Simulation summary

formula, space group, method, lowest Γ-point phonon frequency excluding acoustic modes (imaginary reported as negative) [cm^-1]
Sc4Ir2Rh, R-3m, PET-OMat-S (machine-learned potential), 81.40